Formula & Space group & System & Method & Remark & Result \\
\hline
ZnAl & P4/mmm & Mg substituting for Zn, 1 in 16 & r²SCAN & - & unit cell dimension a 2.811 Å; unit-cell edge length c 3.929 Å; average distance from the dopant site to its 12 nearest neighbors 2.837 Å; relative change in volume per atom 1.304 % \\
B20 NiSi & P213 & (001) surface, 4.5 Å film & r²SCAN+rVV10 & doubtful & electronic DOS in a window of about ±0.2 eV centered on the Fermi energy 0.396 states/eV per atom \\
BaLaTe$_{2}$ & R-3m & point defect Se$_{\mathrm{Te}}$, on 1 of 14 sublattice sites & PBEsol & - & substitution energy -0.58 eV \\
Mg4La3Sc & P4/mmm & - & HSE06 & - & electronic DOS in a window of about ±0.4 eV centered on the Fermi energy 0.868 states/eV per atom \\
Au$_{2}$Ag$_{7}$ & P-31m & - & MS-B86bl & - & formation energy -0.04 eV/atom \\
TiV2 & Fd-3m & W substituting for Ti, 1 in 8 & SCAN & doubtful: it includes the strain energy of another functional's geometry & substitution energy -0.64 eV \\
ZrV2B2 & I4/mmm & - & PET-OMat-S (machine-learned potential) & - & formation energy -0.63 eV/atom \\
Y5CuGa4 & P4/mmm & - & r²SCAN+SOC & doubtful: it includes the strain energy of another functional's geometry & formation energy -0.58 eV/atom \\
(100) Ge$_{2}$STe surface & P2$_{1}$/m & film thickness 5.8 Å & r²SCAN & doubtful: the cell's symmetry or starting geometry may have kept it from a lower structure & specific surface energy 0.12 J/m2 \\
TaRuSi & Pnma & - & HSE06 & doubtful: it includes the strain energy of another functional's geometry & formation energy -0.83 eV/atom \\
(11-20) Zr$_{2}$In surface & P6$_{3}$/mmc & film thickness 10.0 Å & vdW-DF3-opt1 & - & E$_{vac}$ − E$_{F}$ 4.32 eV \\
PdSe$_{6}$I$_{2}$ & P-1 & two-dimensional structure, 2 monolayers & HSE06+D3 & - & energy of cleavage 0.24 J/m2 \\
Ni$_{2}$InBi & P-6m2 & point defect Sb$_{\mathrm{Bi}}$ (site 1 of 2), on 1 of 9 sublattice sites & r²SCAN & - & electronic DOS in a window of about ±0.4 eV centered on the Fermi energy 0.600 states/eV per atom \\
In$_{2}$B$_{2}$PAs$_{3}$ & Cm & - & B3LYP & - & calculated max. energy gap near E$_{F}$ 0.992 eV; calculated gap between the highest occupied and lowest unoccupied levels 0.992 eV \\
Ga8Se3S5 & P1 & neutral Ga vacancy (site 1 of 8), 32-atom cell, from the pure elements & HSE06+D3(BJ) & doubtful: it includes the strain energy of another functional's geometry & defect formation enthalpy ΔH$_{f}$ 3.95 eV \\
(110) SrCaHgAs$_{2}$ surface & Cmc2$_{1}$ & film thickness 12.7 Å & PBEsol+D3 & - & IP 2.73 eV \\
(100) ZrAuAl$_{2}$ surface & Cmcm & film thickness 10.2 Å & r²SCAN+SOC & doubtful: it includes the strain energy of another functional's geometry & specific surface energy 1.72 J/m2 \\
SbAlTe3 & P21/m & (010) surface, 4.0 Å film & HSE12s & doubtful: it includes the strain energy of another functional's geometry & specific surface energy 0.09 J/m2 \\
Ti$_{2}$InN & - & slab cut parallel to the (11-20) plane, ca. 9 Å thick, in the ordered crystal's own setting, outermost In sites occupied by Tl & PBEsol & - & mean NN distance 2.241 Å; vertical height h between the lowest and highest atoms 8.274 Å; substituent–host NN distance in the slab 3.121 Å \\
(010) MgBe$_{2}$Te$_{3}$ surface & Cc & film thickness 12.6 Å & HISS & - & IP 6.06 eV \\
NaTaN$_{2}$ & I-42d & point defect O$_{\mathrm{N}}$, on 1 of 16 sublattice sites & HSE06 & - & calculated max. energy gap near E$_{F}$ 3.344 eV; calculated gap between the highest occupied and lowest unoccupied levels 0.000 eV \\
(110) YbPdBi surface & F-43m & film thickness 9.4 Å & PBEsol & - & electronic DOS in a window of about ±0.2 eV centered on the Fermi energy 5.381 states/eV per atom \\
(10-11) LaC$_{8}$ surface & P6/mmm & film thickness 12.7 Å & r²SCAN+D3(BJ) & - & specific surface energy 1.55 J/m2 \\
Mg$_{2}$La$_{3}$Al$_{7}$ & R-3m & - & HSE12s+SOC & - & electronic DOS in a window of about ±0.4 eV centered on the Fermi energy 0.338 states/eV per atom \\